Calculated properties

* ScGe3 (Cmcm), (001) surface, 9.5 Å film: SevenNet-l3i5 (machine-learned potential) γ_surf 0.86 J m-2
* Pd2CuIn4 (R-3m), (10-11) surface, d_slab = 3.6 Å: HSE (remark: doubtful: it includes the strain energy of another functional's geometry) γ_surf 0.72 J m-2
* GaAl4P2As3 (Imm2), (100) surface, 7.9 Å film: GGA-PBEsol γ_surf 0.83 J m-2
* Hf2InC (R3m), (11-20) surface, 4.9 Å film: r²SCAN+SOC (remark: doubtful: it includes the strain energy of another functional's geometry) γ_surf 2.26 J m-2
* LaAuZn2 (Cmcm), (001) surface, d_slab = 13.5 Å: MACE-MPA-0 (machine-learned potential) γ_surf 0.93 J m-2
* PtCu2Al2 (P3m1), (11-20) surface, d_slab = 4.1 Å: r²SCAN+SOC (remark: doubtful: it includes the strain energy of another functional's geometry) γ_surf 1.46 J m-2
* Li3BrI2 (Imm2), (010) surface, d_slab = 13.1 Å: r²SCAN+rVV10 γ_surf 0.23 J m-2
* GdCu2In (Fm-3m), (110) surface, d_slab = 9.3 Å: PBEsol+SOC γ_surf 1.31 J m-2
* BaSr2Zn4 (Immm), (100) surface, d_slab = 4.4 Å: HSE (remark: doubtful: it includes the strain energy of another functional's geometry) γ_surf 0.51 J m-2
* NiCuAl2 (Fm-3m), (110) surface, d_slab = 4.1 Å: r²SCAN+rVV10 γ_surf 1.65 J m-2
* Ca2RuRhO6 (C2/m), (110) surface, d_slab = 11.9 Å: BEEF-vdW (remark: doubtful: it includes the strain energy of another functional's geometry) γ_surf 1.48 J m-2
* Sr3BeN2O (P4/mmm), (110) surface, d_slab = 10.6 Å: r²SCAN γ_surf 0.61 J m-2
* MgZr3Pt2PdIn2 (Amm2), (010) surface, 6.5 Å film: SevenNet-0 (machine-learned potential) γ_surf 1.31 J m-2
* CrB-type MnB, (100) surface, d_slab = 4.4 Å: HSE (remark: doubtful: it includes the strain energy of another functional's geometry) γ_surf 2.64 J m-2
* IrGe (Pnma), (100) surface, d_slab = 5.6 Å: GGA-PBEsol γ_surf 2.37 J m-2
* Hf3Zr2Mn (Cmmm), (100) surface, d_slab = 7.3 Å: r²SCAN γ_surf 1.91 J m-2